Q: What does r2SCAN+rVV10 give for Pm-3m TiRu(100) on Fm-3m TaN(100)?
A: The W_sep is 5.05 J/m^2, the shortest interatomic distance across the interface is 1.98 angstrom and the work function of TiRu minus that of TaN is 0.86 eV.

Q: What does r2SCAN+rVV10 give for TaC(100) with an ErSb(100) overlayer?
A: The W_sep is 1.27 J/m^2, the shortest interatomic distance across the interface is 2.59 angstrom and the work function of ErSb minus that of TaC is 0.52 eV.

Task: estimate the r2SCAN+rVV10 result for Cu(111)/MoB2(01−12).
Answer: W_sep 3.31 J/m^2, W_ad (capped at 2γ_metal) 3.31 J/m^2, wetting angle θ 38 ° and interfacial separation 1.69 angstrom

Q: What does r2SCAN+rVV10 give for C2/m Zn2V2O7(021) on P-4m2 Si3Ge(112) [diamond structure (110)]?
A: The W_sep is 1.74 J/m^2, the shortest interatomic distance across the interface is 1.69 angstrom and the interface dipole is 0.38 eV.

Task: estimate the r2SCAN+rVV10 result for LiCl(100) with a Zr(10-10) overlayer (remark: this method failed a lab check: work of separation).
Answer: W_sep 0.57 J/m^2

Q: What does r2SCAN+rVV10 give for Ti2O(10-10) with a V3S(100) overlayer?
A: The W_sep is 4.20 J/m^2, the shortest interatomic distance across the interface is 2.36 angstrom and the work function of V3S minus that of Ti2O is -0.15 eV.

Task: estimate the r2SCAN+rVV10 result for HfSe2(0001) with a Nb3Te(111) overlayer (remark: this method failed a lab check: work of separation).
Answer: W_sep 1.54 J/m^2

Q: What does r2SCAN+rVV10 give for KH(110) with an AgInS2(110) overlayer?
A: The W_sep is 1.15 J/m^2, the shortest interatomic distance across the interface is 1.78 angstrom and the interface dipole is 3.41 eV.

Q: What does r2SCAN+rVV10 give for SrHfO3(010) with a RuAl(100) overlayer (remark: this method failed a lab check: work of separation)?
A: The W_sep is 2.97 J/m^2.

Task: estimate the r2SCAN+rVV10 result for La2O2Se(0001) with a MoO3(100) overlayer.
Answer: W_sep 0.49 J/m^2, shortest interatomic distance across the interface 2.72 angstrom and interface dipole 1.44 eV

Task: estimate the r2SCAN+rVV10 result for Im-3m Fe(110) on Im-3m Nb(110).
Answer: W_sep 4.80 J/m^2, shortest interatomic distance across the interface 2.60 angstrom and work function of Fe minus that of Nb 0.30 eV

Q: What does r2SCAN+rVV10 give for Pt2Si(100) with a TbTe(100) overlayer?
A: The W_sep is 2.19 J/m^2, the shortest interatomic distance across the interface is 2.68 angstrom and the work function of TbTe minus that of Pt2Si is -2.15 eV.

Q: What does r2SCAN+rVV10 give for Pd(111) on ZnO(10−10) (wurtzite structure) (remark: this method failed a lab check: a work of adhesion's change between two substrates)?
A: The W_sep is 1.71 J/m^2, the W_ad (capped at 2γ_metal) is 1.71 J/m^2 and the wetting angle θ is 95 °.

Task: estimate the r2SCAN+rVV10 result for AlP(110) with an AuSn(0001) overlayer (remark: this method failed a lab check: work of separation).
Answer: W_sep 1.09 J/m^2

Q: What does r2SCAN+rVV10 give for Mg2Si(111) with a SrZn2P2(0001) overlayer?
A: The W_sep is 0.99 J/m^2, the shortest interatomic distance across the interface is 2.64 angstrom and the interface dipole is 1.03 eV.

Task: estimate the r2SCAN+rVV10 result for hexagonal CdS(11-20) with a PrNbO4(110) overlayer.
Answer: W_sep 0.74 J/m^2, shortest interatomic distance across the interface 2.19 angstrom and interface dipole -1.04 eV

Q: What does r2SCAN+rVV10 give for GdGaO3(100) with a Cu2GeS3(010) overlayer?
A: The W_sep is 1.26 J/m^2, the shortest interatomic distance across the interface is 1.87 angstrom and the interface dipole is 1.62 eV.

Task: estimate the r2SCAN+rVV10 result for Fm-3m Pt(110) on R-3m KTbS2(10-14) (remark: this method failed a lab check: work of separation).
Answer: W_sep 2.08 J/m^2

Task: estimate the r2SCAN+rVV10 result for MgI2(0001) with a Dy2O2Te(101) overlayer.
Answer: W_sep 0.32 J/m^2, shortest interatomic distance across the interface 3.28 angstrom and interface dipole 0.07 eV

Q: What does r2SCAN+rVV10 give for SrRuO3(010) with a MoN(10-10) overlayer?
A: The W_sep is 3.43 J/m^2, the shortest interatomic distance across the interface is 1.94 angstrom and the work function of MoN minus that of SrRuO3 is 0.05 eV.

Q: What does r2SCAN+rVV10 give for HfB2(0001) with a TiIr3(111) overlayer?
A: The W_sep is 5.92 J/m^2, the shortest interatomic distance across the interface is 2.72 angstrom and the work function of TiIr3 minus that of HfB2 is 0.30 eV.

Task: estimate the r2SCAN+rVV10 result for RbGeI3(100) with a cubic ZnS(100) overlayer.
Answer: W_sep 0.45 J/m^2, shortest interatomic distance across the interface 2.38 angstrom and interface dipole -1.71 eV

Task: estimate the r2SCAN+rVV10 result for AgAlTe2(110) with a CuInTe2(110) overlayer, fit 3.
Answer: W_sep 0.32 J/m^2, shortest interatomic distance across the interface 2.33 angstrom and interface dipole -0.08 eV

Q: What does r2SCAN+rVV10 give for ZnSnF6(01-12) with an InGaO3(0001) overlayer?
A: The W_sep is 0.89 J/m^2, the shortest interatomic distance across the interface is 1.98 angstrom and the interface dipole is -1.69 eV.